First-principles data

* underdense amorphous InGaZnO$_4$ of density 5.24 g/cm³, O atom (bonded to 2 Ga and 1 Zn; 2.74 Å from the defect) at an O vacancy (charge 0; the missing O was bonded to 1 Ga and 2 Zn; nearest metals Ga at 1.6 Å, Zn at 1.7 Å, Zn at 2.1 Å, Zn at 2.9 Å and Ga at 3.0 Å): LAK on r2SCAN geometries (remark: such values missed their lab check; a learned potential made the glass; includes a lasting rearrangement of the glass) nuclear quadrupole coupling constant C_Q of ¹⁷O 5.03 MHz
* Si-Si cleavage reaction between F⁻(aq) and the Si(OH)$_3$-SiH$_3$ cluster model of silicon, with 6 extra explicit water molecules and 1 M etchant, via an associative route: PBE0-D3(BJ)/SMD//B3LYP-D4 (remark: this method missed its lab check) overall free-energy barrier ΔG‡ (25 °C, largest climb from the reactants or any earlier minimum) 49.1 kJ/mol, lg(k/s⁻¹) per bond from Eyring theory at 25 °C and c(etchant) = 1 mol/L 4.2
* freestanding (101)-oriented ZrO$_2$ thin film 8 cation layers thick, cut from the ferroelectric orthorhombic Pca2_1 phase, polar c axis, 1 O²⁻ moved from the negative face to the positive face per 1×2 surface supercell of 74 Å²: r2SCAN+rVV10 (remark: not checked against measurements) cation layer 1–2 spacing change vs. bulk (layer 1 at the positive polar face) -19.4 %, cation layer 2–3 spacing change vs. bulk (layer 1 at the positive polar face) 7.5 %, cation layer 3–4 spacing change vs. bulk (layer 1 at the positive polar face) -2.3 %, cation layer 4–5 spacing change vs. bulk (layer 1 at the positive polar face) 0.3 %, cation layer 5–6 spacing change vs. bulk (layer 1 at the positive polar face) -0.6 %, cation layer 6–7 spacing change vs. bulk (layer 1 at the positive polar face) 3.6 %
* amorphous 3:1:2 indium-gallium-zinc oxide, Zn atom (bonded to 5 O; to 4 O without the defect; 2.15 Å from the defect) at an O vacancy (charge +2; the missing O was bonded to 2 In and 2 Zn; nearest metals Zn at 2.1 Å, In at 2.4 Å, In at 2.5 Å, Zn at 2.5 Å and In at 3.2 Å): r2SCAN (remark: not checked against measurements; a learned potential made the glass; without the cell's charged background, about 0.2 eV higher per unit of positive charge; with the core hole its sign may differ) Zn 1s XPS binding energy shift (initial-state approximation) referenced to the mean of all Zn sites in the defect-free film 0.46 eV, ΔE$_B$(Zn 1s, initial state) with respect to the same site in the defect-free cell 0.31 eV
* Σ21 (111) twist grain boundary in fcc Al: RPBE (remark: not checked against measurements) work of separation of the interface 1.25 J/m²
* surface reaction CH$_2$C(O)CC(C)O_ads → CH$_2$C(C)O_ads + CCO_ads over Mo(110): harmonic transition-state theory on RPBE//rev-vdW-DF2 log10 k$_f$(200 °C) in s⁻¹ 10.7, log10 k$_f$(300 °C) in s⁻¹ 11.2, log10 k$_f$(400 °C) in s⁻¹ 11.7, common logarithm of the rate constant of the back reaction in s⁻¹ per site, at 300 °C and unit coverages 4.1
* amorphous HfO$_2$ with 6.7 OH/nm², reaction [C2H5S]* + Hf(NMe2)4 → NMe2* + [C2H5S]Hf(NMe2)3 (Hf(NMe2)4 = tetrakis(dimethylamido)hafnium) at a full inhibitor layer of ethanethiol (bound by EtSH + OH* → C2H5S* + H2O; 3.3 per nm²), simulation cell cross-section 1.19 nm²: rev-vdW-DF2//r2SCAN+rVV10 (remark: not checked against measurements; in the adsorbed product the ligand only bridges to the surface; one patch of a glass that a learned potential made) reaction energy from the separated reactants to the adsorbed products -0.43 eV
* wurtzite GaN doped with 16.7% Y on the cation sites, (0001) film, ε$_{xx}$ = ε$_{yy}$ = +3%, single SQS cell (Ga$_{40}$Y$_8$N$_{48}$): LDA (remark: not checked against measurements) low-frequency dielectric constant for E ⊥ c, clamped cell 11.78, static dielectric constant along c at fixed strain 14.14